* GaN(0001), with three F for every four top Ga atoms, recoil ejection of Ga from the surface, kick along the outward normal to the Ga atom, which has 3 Ga-N and 2 Ga-F bonds to the surface and lies 1.78 Å below the highest atom, 1.05 nm² cell at 0 K, one trajectory after a recoil of 15.05 eV: r2SCAN molecular dynamics Ga kinetic energy perpendicular to the surface at 8.36 fs 13.79 eV, Ga kinetic energy perpendicular to the surface at 17.52 fs 10.80 eV, Ga kinetic energy perpendicular to the surface at 26.14 fs 8.79 eV, Ga kinetic energy perpendicular to the surface at 37.35 fs 7.84 eV, Ga kinetic energy perpendicular to the surface at 49.13 fs 7.28 eV, Ga kinetic energy perpendicular to the surface at 59.23 fs 6.93 eV